crystal & symmetry & case & method & remark & isotropic part of the ¹¹⁵In hyperfine interaction [MHz] & ¹¹⁵In anisotropic HF coupling A$_{aniso}$ (A∥ = A$_{iso}$ + 2A_aniso) [MHz] \\
\hline
bixbyite In2O3 & Ia-3 & Br on O's site, charge +2, spin 1/2, about C1 symmetry, nucleus: In with 6 O at 2.13 to 2.28 Å, 2.28 Å from the atom with the most spin & HSE06 & the isotropic part lacks core polarization & -57.4 & -1.93 \\